DFT results

compound	symmetry	system	method	volume [Å³ per atom]
Cu2NiSi	I4/mmm, no. 139	-	MACE-MPA-0 (machine-learned potential)	11.4
SrBaI2Br2	Pmn21, no. 31	-	PET-OMat-S (machine-learned potential)	36.7
MgY2Rh2	Immm	at 1.5 GPa	hybrid DFT (HSE06)	20.4
Hf2Ti2N4SO	Amm2	-	hybrid DFT (HSE06)	16.9